First-principles data

* C22H16N2O12 [P-1]: r2SCAN+rVV10 me* (DOS) 3.5 m₀, electron effective density of states (Nc) at 300 K 1.6e+20 per cm³, E_CB2 − E_CB1 0.15 eV, valence-band hole effective mass 22 m₀, hole DOS mass mdh 11 m₀, valence band effective density of states Nv at 300 K 9.3e+20 per cm³
* C12H11N3 [P21]: r2SCAN+rVV10 me* (DOS) 10 m₀, electron effective density of states (Nc) at 300 K 8.1e+20 per cm³, E_CB2 − E_CB1 0.00 eV, valence-band hole effective mass 13 m₀, hole DOS mass mdh 19 m₀, valence band effective density of states Nv at 300 K 2e+21 per cm³
* lithium calcium cerium telluride (LiCa2CeTe4) [P2/m]: r2SCAN+rVV10 me* (DOS) 0.77 m₀, electron effective density of states (Nc) at 300 K 1.7e+19 per cm³, energy separation to the next conduction band of the same spin 0.27 eV, hole DOS mass mdh 28 m₀, valence band effective density of states Nv at 300 K 3.6e+21 per cm³, energy offset ΔE to the next same-spin valence band 0.52 eV
* C8H14N4S [P-1]: r2SCAN+rVV10 me* (DOS) 13 m₀, electron effective density of states (Nc) at 300 K 1.2e+21 per cm³, E_CB2 − E_CB1 0.00 eV, valence-band hole effective mass 6.6 m₀, hole DOS mass mdh 9.3 m₀, valence band effective density of states Nv at 300 K 7.2e+20 per cm³